First-principles data

We ran r²SCAN with HSE06 band edges on the point defect Si_N in cubic AlN [No. 216] (remark: further charges may be stable) and found that its transition level above valence band (+3/+2) is 1.14 eV, its transition level below conduction band (+3/+2) is 3.42 eV, its transition level above valence band (+2/+1) is 1.63 eV, its transition level below conduction band (+2/+1) is 2.93 eV, its transition level above valence band (+1/0) is 2.41 eV and its transition level below conduction band (+1/0) is 2.15 eV. In the lab, AlN (P63mc) shows a defect level below the conduction band of 250 meV (for Si, donor, activation energy) and a defect level below the conduction band of 62 meV (for Si, donor ionization energy, Si on cation site).

We ran DD-RSH-CAM on Zn vacancy in RbZn2(BO3)Cl2 [R32] and found that its transition level above valence band (0/-2) is 4.40 eV and its transition level below conduction band (0/-2) is 4.32 eV.

We ran DFT-HSE06 on Zr on Sc's site in ScI3 [R-3] and found that its transition level above valence band (+1/0) is 1.88 eV, its transition level below conduction band (+1/0) is 1.16 eV, its transition level above valence band (0/-1) is 2.81 eV and its transition level below conduction band (0/-1) is 0.23 eV.

We ran r²SCAN with HSE06 band edges on Ge vacancy in CdZnGe2P4 [I-4] (site 2d at 0 0.5 0.75) and found that its transition level above valence band (+2/0) is 0.27 eV, its transition level below conduction band (+2/0) is 1.58 eV, its transition level above valence band (0/-2) is 1.61 eV and its transition level below conduction band (0/-2) is 0.23 eV.

When the W_Hf–La_Zr center in monoclinic HfZrO4 [No. 7] (alloy in an ordered configuration) is calculated with DFT-HSE06 (remark: some electrons of La_Zr–W_Hf(-4) may be the host's own), the transition level above valence band (-3/-4) is 5.16 eV and the transition level below conduction band (-3/-4) is 0.42 eV.

We ran PBE0 on the Si_Zr–Al_Zr center in monoclinic ZrO2 (remark: the host may rearrange around Al_Zr–Si_Zr(+1)) and found that its transition level above valence band (+1/0) is 1.03 eV.

We ran DFT-HSE06 on interstitial H in WMoS4 [P-6m2] and found that its transition level above valence band (+1/0) is 0.99 eV, its transition level below conduction band (+1/0) is 0.38 eV, its transition level above valence band (0/-1) is 1.23 eV and its transition level below conduction band (0/-1) is 0.14 eV.

When the point defect V_O in monoclinic C9H5CrNO4 [No. 14] (on the 4e position, fractional coordinates 0.45, 0.62, 0.05) is calculated with DFT-HSE06, the transition level above valence band (+1/0) is 0.39 eV, the transition level below conduction band (+1/0) is 2.30 eV, the transition level above valence band (0/-1) is 2.51 eV and the transition level below conduction band (0/-1) is 0.18 eV.

We ran DFT-HSE06 on the point defect V_K in orthorhombic KGeO(PO4) [No. 33] (4a (0.11, 0.19, 0)) (remark: further charges may be stable) and found that its transition level above valence band (0/-1) is 1.04 eV and its transition level below conduction band (0/-1) is 4.60 eV.

We ran DFT-HSE06 on the point defect La_Ca in tilasite (CaMg(AsO4)F) and found that its transition level above valence band (+1/-1) is 5.25 eV and its transition level below conduction band (+1/-1) is 1.07 eV.

We ran DFT-HSE06 on the point defect Al_Mg in cubic Mg3ZnS4 [No. 215] and found that its transition level above valence band (+1/0) is 4.02 eV and its transition level below conduction band (+1/0) is 0.08 eV.

When K on Ba's site in Ba5Ta4O15 [P-3m1] (site 1a at 0 0 0) is calculated with r²SCAN with HSE06 band edges (remark: further charges may be stable), the transition level above valence band (0/-1) is 0.83 eV and the transition level below conduction band (0/-1) is 3.69 eV.